## CdZn4S3Te2 [R3m]
PET-MAD-S 1.6 (machine-learned potential) results
energy of formation: -0.76 eV per atom

## BiCdO$_{2}$Cl [P2$_{1}$/m]
PBE+D3 results
energy of formation: -1.28 eV per atom